First-principles data

BiSbSeTe₂, nanosheet, two layers, turned 180°, Te over Sb
functional: SevenNet-l3i5+D3(BJ) (machine-learned potential)
bilayer binding energy: 0.378 J m⁻²

PtO₂, nanosheet, two layers, parallel, O over a deeper O
functional: DFT (LDA)
bilayer binding energy: 0.229 J m⁻²

Sb₂SeTe₂, nanosheet, two layers, parallel, Se over a deeper Te
functional: PBE+D3(BJ)
bilayer binding energy: 0.451 J m⁻²

BiSbSe2Te, sheet, two layers, turned 180°, Se over Se
functional: r2SCAN+D3(BJ)
bilayer binding energy: 0.178 J m⁻²

InSe, nanosheet, two layers, parallel, Se over a hollow
functional: optB86b-vdW
bilayer binding energy: 0.298 J m⁻²

WSeTe, nanosheet, two layers, parallel, Te over a hollow
functional: PBE+D3(BJ)
bilayer binding energy: 0.587 J m⁻²

GeBi₂SeTe₃, nanosheet, two layers, parallel, Se over Bi
functional: DFT (LDA)
remark: doubtful: it includes the strain energy of another functional's geometry
bilayer binding energy: 0.194 J m⁻²

GeSSe, sheet, two layers, turned 180°, Se over Se
functional: PBE+D3(BJ)
bilayer binding energy: 0.355 J m⁻²

GaScS₃, nanosheet, two layers, parallel, S over a deeper S
functional: DFT (LDA)
bilayer binding energy: 0.212 J m⁻²

SnTe₂, nanosheet, two layers, turned 180°, Te over Te
functional: PBE+D3(BJ)
bilayer binding energy: 0.227 J m⁻²

ZrCl, sheet, two layers, turned 180°, Cl over Cl
functional: PBE+D3(BJ)
bilayer binding energy: 0.248 J m⁻²

ScSbSe2Te, sheet, two layers, parallel, Te over Sb
functional: PBE+D3(BJ)
bilayer binding energy: 0.379 J m⁻²

ordered In₀.₅Ga₀.₅S, nanosheet, two layers, turned 180°, S over Ga
functional: PBE+D3(BJ)
bilayer binding energy: 0.283 J m⁻²

PtSe₂, nanosheet, two layers, parallel, Se over Pt
functional: PBE+D3(BJ)
bilayer binding energy: 0.445 J m⁻²

Bi₂Se₂Te, nanosheet, two layers, turned 180°, Se over Te
functional: PBE+D3(BJ)
bilayer binding energy: 0.381 J m⁻²

MoSe₂, nanosheet, two layers, parallel, Se over Mo
functional: MACE-MPA-0+D3(BJ) (machine-learned potential)
bilayer binding energy: 0.458 J m⁻²